Task: estimate the DFT (r2SCAN) result for Pt5W (#38).
Answer: DOS near E_F (about ±0.2 eV) 0.866 states/eV per atom

Q: What does DFT (PBEsol) give for Sb4N6Se (#58) (remark: doubtful: it relaxed to a cell whose proportions differ from the given one's by over 8%)?
A: The formation energy from the elements is 0.90 eV atom⁻¹.